First-principles data

[r2SCAN+SOC] yttrium palladium germanide (Y2PdGe) (space group Amm2, orthorhombic), (110) surface plane, film 11.5 angstroms in thickness: work function φ = 3.73 eV
[optB88-vdW] Sc3NiZn2 (space group Cmmm), (010) surface, 20.6 Å film: work function φ = 3.47 eV
[vdW-DF-cx] Au-Cu-In compound Au3CuIn (space group Pmmn, orthorhombic), (100) surface plane, film 8.3 angstroms in thickness: work function φ = 4.68 eV
[MS-B86bl] trimanganese dinitride (Mn3N2) (space group R-3c, rhombohedral), (0001) surface plane, film 9.1 angstroms in thickness: work function φ = 4.88 eV
[PBEsol] strontium iridium copper silicide (Sr2Ir2CuSi3) (space group Amm2, orthorhombic), (010) surface plane, film 10.5 angstroms in thickness: work function φ = 3.61 eV
[PBEsol] Au-Ag compound AuAg4, slab model of the (10-11) surface, t_film ≈ 10 Å, surface ∥ parent {733}_cubic, outermost Ag → In: work function φ = 4.40 eV
[r2SCAN] HfZr2Rh3 (space group Immm), (010) surface, 8.7 Å film: work function φ = 4.14 eV
[r2SCAN] gold bismuth telluride (AuBi2Te) (space group R-3m, rhombohedral), (11-20) surface plane, film 6.3 angstroms in thickness: work function φ = 4.45 eV
[PBEsol] Fe-Ga compound Fe3Ga, slab model of the (10-10) surface, around 13 angstroms thick, outermost iron swapped out for titanium (remark: doubtful): work function φ = 4.28 eV
[PBEsol] Mn-Ni compound Mn3Ni (space group P63/mmc, hexagonal), (0001) surface plane, film 5.9 angstroms in thickness (remark: doubtful): work function φ = 5.27 eV
[r2SCAN] Y-Pd-Cu compound Y3PdCu2 (space group P4/mmm, tetragonal), (110) surface plane, film 4.9 angstroms in thickness: work function φ = 3.06 eV
[HSE12s+SOC] ordered Ta0.5Nb0.5Mo (space group Cmm2, orthorhombic), (010) surface plane, film 11.4 angstroms in thickness: work function φ = 4.70 eV
[r2SCAN] Hf-Fe-Rh-Al compound HfFeRhAl (space group F-43m, cubic), (110) surface plane, film 6.5 angstroms in thickness (remark: doubtful): work function φ = 4.46 eV
[r2SCAN] PdAuAgIn (space group I-4m2), (100) surface, 10.4 Å film: work function φ = 4.39 eV
[r2SCAN+SOC] Sc-Pt-Zn-Ga compound ScPt2Zn2Ga2 (space group R-3m, rhombohedral), (0001) surface plane, film 6.9 angstroms in thickness: work function φ = 4.22 eV
[HSE06] Zr6CO2 (space group P-31m, trigonal), (10-10) surface plane, film 9.7 angstroms in thickness: work function φ = 3.02 eV
[r2SCAN+rVV10] ordered Sn0.4Si0.2Ge0.4 (space group C2/m, monoclinic), (010) surface plane, film 7.6 angstroms in thickness: work function φ = 4.48 eV
[r2SCAN] yttrium nickel germanide (YNi2Ge) (space group P63/mmc, hexagonal), (10-10) surface plane, film 3.5 angstroms in thickness: work function φ = 3.29 eV
[PBEsol] HfZrVN3 (space group Imm2), (010) surface, 4.4 Å film: work function φ = 2.71 eV
[r2SCAN] iron digermanide (FeGe2), slab model of the (100) surface, around 9 angstroms thick, outermost germanium swapped out for silicon (remark: doubtful): work function φ = 4.94 eV
[PBEsol] LaNiRhSn2 (space group P4/nmm), (100) surface, 6.6 Å film: work function φ = 3.90 eV
[HSE06] Mn-Au-Cu compound MnAu8Cu2 (space group C2/m, monoclinic), (001) surface plane, film 12.1 angstroms in thickness: work function φ = 4.54 eV
[HSE06] triniobium octabromide (Nb3Br8), neutral Br monovacancy (site 2 of 4) in a sheet, supercell of 33 atoms (remark: doubtful): work function φ = 4.64 eV
[HSE06] Sc-Ni-Ga compound Sc3Ni2Ga (space group P4/mmm, tetragonal), (110) surface plane, film 4.5 angstroms in thickness: work function φ = 3.24 eV